Computed values

Crystal	Method	Result
MoO$_{3}$ (100) [Pnma] covered by BaS$_{3}$ (100) [P$\bar{4}$2$_{1}$m]	r²SCAN+rVV10	work of separation 0.420 J/m²; shortest distance across 2.63 Å; interface dipole -1.33 eV
bilayer with MgI$_{2}$ on top of ZrSe$_{2}$	r²SCAN+rVV10	binding energy 10.9 meV/Å²; spacing 3.69 Å; interface dipole -0.124 eV